Within r²SCAN+rVV10, the band of the antisymmetric deformation of CH3 bonded to N (mixed with the umbrella of CH3 bonded to N; 8 modes per cell) at the reacting site after the step O-H* + SiMe2(NMe2)2 → O-SiMe(NMe2)2* + CH4 on a-SiO2 terminated by OH at an areal density of 4.1 nm⁻² (1.5 nm² surface cell) (remark: such values missed their lab check in r2SCAN+rVV10; one small patch, and a learned potential made the glass; the product may have lower forms) is found to have a harmonic wavenumber of the band's lowest mode of 1467 cm-1 and a harmonic wavenumber of the band's highest mode of 1517 cm-1.